DFT results

Mg3CdIn5Ga3S16 (P1) by r2SCAN → total magnetic moment per atom 0.00 μ_B/atom
AgGa7Gd8O24 (P-1) by r2SCAN → bulk modulus 183 GPa
K2AgSbS4 (I-4) by r2SCAN+rVV10 → total magnetic moment per atom 0.00 μ_B/atom
CuGe2N3 (Cmc21) by r2SCAN → theoretical density 6.19 g/cm3, E_hull (compound itself excluded from the hull) 110 meV/atom, E_coh per atom 4.36 eV atom⁻¹